Cu2Au3Ge (Cmmm) was studied in DFT-PBEsol, where its volume equals 15 Å3/atom.
Within r2SCAN+D3(BJ), WHfS2Te2 (P-3m1) (on the lattice of WMoS2Te2) is found to have a mean density of states in a window of roughly ±0.4 eV centred on EF of 0.481 states/eV per atom.
Within SevenNet-l3i5 (machine-learned potential), cubic ZrCo5 (F-43m, No. 216) (ε_[111] = -1.2%, uniaxial) is found to have a volume of 13 Å3/atom.
tetragonal FeCoPd6 (P4/mmm, No. 123) was studied in PET-OMat-S (machine-learned potential), where its B0 equals 144 GPa.
CoFeAs (P4/nmm) was studied in DFT-PBEsol, where its mean density of states in a window of roughly ±0.2 eV centred on EF equals 0.622 states/eV per atom, its spin polarization near the Fermi level equals -55.00 %, its Voigt–Reuss–Hill shear modulus equals 74.45 GPa, its aggregate Young's modulus Y (VRH) equals 197.1 GPa, its stiffness matrix element C11 equals 255.5 GPa and its stiffness matrix element C12 equals 147.3 GPa.
Within HSE12, tetragonal MgCdY6In4 (P4/mmm, No. 123) is found to have a mean density of states in a window of roughly ±0.4 eV centred on EF of 0.425 states/eV per atom.
Within MACE-MPA-0+D3(BJ) (machine-learned potential), triclinic CuV2O6 (P-1, No. 2) is found to have a volume of 12 Å3/atom.
Within MACE-MPA-0+D3(BJ) (machine-learned potential), Ga2STe2 (C2/m) (+3.6% shear strain between [001] and [010]) is found to have a strain energy per atom of 1.049 meV atom⁻¹ and a τ_shear of 0.306 GPa.
Within DFT-PBEsol, BaPtN (P42/mmc) is found to have a mean density of states in a window of roughly ±0.2 eV centred on EF of 0.282 states/eV per atom.
Within PET-OMAD-S (machine-learned potential), monoclinic Sn2Zn3Se2Te3 (C2/m, No. 12) is found to have a lowest zone-center optical phonon frequency (negative if imaginary) of -62.33 1/cm.
Within DFT-HSE06, tetragonal ScAsTe (P4/nmm, No. 129) is found to have a B0 of 77 GPa.
Within DFT-PBEsol, rhombohedral Ni2AuSn4 (R-3m, No. 166) is found to have a mean density of states in a window of roughly ±0.2 eV centred on EF of 0.368 states/eV per atom.